DFT results

Compound, Space group, Case, Functional, Remark, Result
orthorhombic V3WRu2, "Cmmm, orthorhombic", -, DFT-PBEsol, without LO-TO splitting, highest phonon wavenumber at q = 0 (without LO–TO splitting) 307 cm-1
tetragonal Zr3Ti2Zn, "P4/mmm, tetragonal", "(110) surface, 6.4 Å film", DFT-HSE06, doubtful, DOS within ~0.2 eV of E_F 1.016 states/eV per atom
tetragonal Sr2CoOsO6, "I4/m, tetragonal", "(100) surface, 11.0 Å film", DFT-PBEsol, doubtful, surface formation energy 1.13 J/m2
YFeSi, P4/nmm, "(100) surface, 8.0 Å film", AM05, -, work function φ 3.20 eV
tetragonal CuZnCr4S8, "I-4m2, tetragonal", "neutral vacancy on the S sublattice (next to 3 Cr and 1 Cu), 28-atom cell", DFT-r2SCAN, -, DOS within ~0.4 eV of E_F 0.206 states/eV per atom; spin polarisation of the electronic states near the Fermi level 85.81 %; total magnetic moment per cell 24 μ_B; largest on-site spin moment 2.962 μ_B
orthorhombic La3YBi2Sb2, "Cmmm, orthorhombic", -, LAK, doubtful: it includes the strain energy of another functional's geometry, formation energy -1.21 eV per atom
TaGeSb, -, "slab model of the (100) surface, about 7 Å thick (on the ordered crystal's own axes), with Nb for the outermost Ta", DFT-r2SCAN, -, work function φ 4.29 eV
tetragonal CoRuNiGa3, "I4/mmm, tetragonal", -, PET-OMat-S (machine-learned potential), -, incompressibility 171 GPa
tetragonal Pt2Ni, "I4/mmm, tetragonal", "(100) surface, 6.8 Å film", DFT-PBEsol, -, work function φ 5.05 eV
monoclinic Co7Ga3, "C2/m, monoclinic", -, DFT-HSE06, -, DOS within ~0.2 eV of E_F 0.237 states/eV per atom; spin polarisation of the electronic states near the Fermi level -4.04 %; largest on-site spin moment 2.247 μ_B
rhombohedral V4Mo3, "R-3m, rhombohedral", "Ti substituting for vanadium (site 1 of 2), 1 in 16", DFT-r2SCAN, -, DOS within ~0.4 eV of E_F 0.992 states/eV per atom
tetragonal FePt2Ni, "I-4m2, tetragonal", "(100) surface, 7.4 Å film", DFT-PBEsol, -, surface formation energy 2.40 J/m2
monoclinic AgInGa4Te8, "C2, monoclinic", -, PET-MAD-S 1.6 (machine-learned potential), -, incompressibility 29 GPa
triclinic Fe3Al2Si3, "P-1, triclinic", "W substituting for Fe (8-fold site), 1 in 12", PBEsol+DMFT, -, maximum long-time d-shell magnetic moment in the paramagnetic phase 0.281 μ_B; largest instantaneous d-electron local moment 1.658 μ_B
tetragonal Ir5Sn7, "I4mm, tetragonal", "Sb substituting for Sn (site 2 of 3), 1 in 21", DFT-r2SCAN, -, ΔE_sub 0.07 eV
V6Mo, -, "slab model of the (100) surface, about 9 Å thick ({332} on the underlying cubic axes), with Nb for the outermost V", BEEF-vdW, -, DOS within ~0.2 eV of E_F 1.333 states/eV per atom